{"compound": "AuFeO3", "space_group": "No. 12", "method": "r2SCAN+U", "electron effective mass m* [m_0]": 1.10}
{"compound": "MoW3Se2S6", "space_group": "No. 187", "method": "r2SCAN+rVV10", "electron effective mass m* [m_0]": 0.67}
{"compound": "FrGdPo2", "space_group": "R-3m", "method": "r2SCAN+rVV10", "electron effective mass m* [m_0]": 0.59}
{"compound": "CrTiO3", "space_group": "P1", "method": "r2SCAN+U", "electron effective mass m* [m_0]": 4.50}